First-principles data

ordered In0.75Al0.25P in Amm2, no. 38 / DFT-PBEsol / electron effective mass 0.10 electron masses
InS (indium monosulfide) in P6_3/mmc, no. 194, isolated sheet, 1 layer / r2SCAN+D3(BJ) / electron affinity 4.32 eV
TaW, film, in (100) orientation,, about 11 Å thick, with Nb for the outermost W / DFT-r2SCAN / calculated band gap 0.00 eV
4H-germanium (0001) surface, 6.7 Å film, hydrogen-capped / rev-vdW-DF2 / calculated smallest direct gap 0.519 eV
Pt2Si3C3Sn2 in P3m1, no. 156 / DFT-r2SCAN / density of states within about 0.4 eV of the Fermi level 0.238 states/eV per atom
beta-Si3N4 in P63/m / DFT-HSE06 / calculated widest gap near the Fermi level 5.851 eV / calculated gap between filled and empty levels 5.851 eV; vs experiment: Si3N4 (amorphous): band gap 5.0 eV (stoichiometric)
ordered CdBeS1.5Te0.5 (11-20) surface in P3m1, no. 156, 5.9 Å film / DFT-PBE / electron affinity 3.74 eV
MnP-type platinum silicide, Sb on the Si site (SbSi), 6.25% Sb / DFT (LDA) / density of states within about 0.4 eV of the Fermi level 0.261 states/eV per atom
ordered Mg0.25Cd0.25Zn0.5O (010) surface in Amm2, no. 38, 7.9 Å film / DFT (LDA) / electron affinity 5.81 eV
RbAuO2 in Cmcm, no. 63 / DFT-PBEsol / formation energy -0.84 eV per atom
HfTiN2 in P1, neutral Ti vacancy (site 1 of 3), 24-atom cell / DFT (LDA) / density of states within about 0.4 eV of the Fermi level 0.316 states/eV per atom
Cd4As2S in P3m1, (11-20) surface, 6.7 Å film / DFT-PBE (remark: doubtful: it includes the strain energy of another functional's geometry) / surface energy 0.23 J/m²
2H-tin disulfide in P-3m1, no. 164, neutral native Sn interstitial (Sn_i), 27-atom cell, S-rich / SevenNet-l3i5+D3(BJ) (machine-learned potential) / formation energy 2.49 eV
GeSe (germanium selenide), Al on the Ge site (AlGe) in a sheet, 5.56% Al / MS2 / calculated widest gap near the Fermi level 0.726 eV / calculated gap between filled and empty levels 0.000 eV
ordered Ba0.5Sr0.5Nb3O6 in R3m, no. 160 / DFT-r2SCAN / formation energy -2.41 eV per atom
CoCu3 in C2/c, no. 15 / DFT-PBEsol / density of states within about 0.2 eV of the Fermi level 0.756 states/eV per atom / spin polarisation near the Fermi level -53.56 % / largest spin moment on one atom 1.470 μB
In2GaAlN4 in Pm, As substituting for N (site 4 of 4), 1 in 16 / DFT (LDA) / calculated widest gap near the Fermi level 0.602 eV / calculated gap between filled and empty levels 0.602 eV
TlBiSeTe in R3m, no. 160 / PET-MAD-S 1.6 (machine-learned potential) / shear modulus (Hill average) 15.83 GPa / Young's modulus (Hill average) 40.34 GPa / elastic constant C11 57.34 GPa / elastic constant C12 17.06 GPa / elastic constant C13 22.20 GPa / elastic constant C33 35.36 GPa
Ni7PtGeSi3 in Pm, no. 6 / DFT-PBEsol / calculated band gap 0.00 eV
NbW2CN2 in P-6m2, no. 187, Bi on the W site (BiW), under -2.4% of biaxial strain in the (0001) plane (on the ordered crystal's own axes), 1 in 8 / DFT (LDA) (remark: doubtful: it includes the strain energy of another functional's geometry) / substitution energy 8.44 eV
Zr6PtGa2 in P-62m, no. 189, neutral Zr vacancy (VZr) (14-fold site), 27-atom cell / DFT-PBE / density of states within about 0.4 eV of the Fermi level 1.066 states/eV per atom
ordered W0.5Mo0.5Se1.75Te0.25 in Cm, no. 8, neutral F in an interstitial position (F_i), 24-atom cell, from the pure elements / rVV10 / formation energy -0.72 eV
MgCd2Se2S in P2_1, no. 4 / MACE-MPA-0 (machine-learned potential) / formation energy -0.86 eV per atom
ZnSiN2 (zinc silicon nitride) in P3m1, no. 156, neutral N vacancy (VN) (next to 3 Si and 1 Zn), 36-atom cell, from the pure elements / SevenNet-l3i5+D3(BJ) (machine-learned potential) / formation energy 4.60 eV
NaAg3Ge2S6 in P1, no. 1 / MACE-MPA-0 (machine-learned potential) / elastic Debye temperature 191.5 K
ordered SrHf0.5Ti0.5O3 in Fm-3m, no. 225 / DFT-PBE (remark: doubtful: it includes the strain energy of another functional's geometry) / formation energy -3.26 eV per atom
rock-salt titanium nitride (001) surface, 8.5 Å film / DFT-PBE / work function 2.81 eV; vs experiment: TiN (Fm-3m): work function 4.7 eV
CaSO4 (calcium sulfate) in F-43m, no. 216, (110)-oriented surface, 6.0 Å film / DFT-PBE / surface energy 0.18 J/m²
ordered AlAs0.5P0.5 in P-4m2, no. 115 / GW (G₀W₀@PBE) / calculated band gap 1.85 eV
EuCd2As2 (0001) surface in P-3m1, no. 164, 14.5 Å film / DFT-PBE / largest spin moment on one atom 6.603 μB
Bi4PO4Cl in C2/m, no. 12 / MACE-MPA-0 (machine-learned potential) / formation energy -1.02 eV per atom
LiAg in R-3m, no. 166, Zn on the Li site (ZnLi), 1 in 16 / DFT-PBE / density of states within about 0.4 eV of the Fermi level 0.337 states/eV per atom